{"formula": "BH3* dissociation to BH2* + H* on Br/Mo(110) with 6.2 Br atoms/nm²", "case": "periodic surface cell of 1.12 square nanometres", "xc": "harmonic transition-state theory on rev-vdW-DF2", "remark": "this method missed its lab check on clean surfaces' barriers; any barrier to entering the layer is left out", "log10 of the reaction probability per collision from the gas (300 °C, if the layer doesn't block it)": 0.0}
{"formula": "the reaction N2H4* → NH2NH* + H* on Ru(0001) precovered with 1.9 (EtCp) per nm²", "case": "1.59 nm² cell", "xc": "harmonic transition-state theory on optB88-vdW//rev-vdW-DF2", "remark": "the same calculation in rev-vdW-DF2 missed its lab check on clean surfaces' barriers; any barrier to entering the layer is left out", "log10 of the reaction probability per collision from the gas (300 °C, if the layer doesn't block it)": -0.5}